Computed values

| crystal | symmetry | system | measured | method | remark | magnetization M [μ_B/atom] |
|---|---|---|---|---|---|---|
| CoNiB | Fmmm | (1 1 0) surface plane, d_slab = 5.4 Å | - | GGA-PBE | - | 0.36 |
| MgCdHf2Re4Fe4 | P1 | - | - | AM05 | - | 0.36 |
| Fe2CoCu | Pmmm | (1 1 0) surface plane, d_slab = 4.0 Å | - | LDA | doubtful | 1.69 |
| TiNbO4 | I-4m2 | (1 0 0) surface plane, d_slab = 5.9 Å | - | revPBE | - | 0.03 |
| CoNi | R-3m | - | Co0.5Ni0.5 (alloy, fcc, Fm-3m): saturation moment per atom 1.173 μB (298 K) | WC | - | 1.11 |
| NbMn | - | thin (010)-oriented layer, slab thickness ca. 11 Å, Miller indices {110} in the underlying cubic lattice, Fe substitution at the outermost Mn positions | - | vdW-DF-cx | - | 0.36 |
| K2RhF6 | - | thin (10-10)-oriented layer, ~10 Å thick, outermost K replaced by Cs | - | AM05 | - | 0.11 |
| CrOBr | - | sheet | - | PBE+rVV10L+U | - | 1.00 |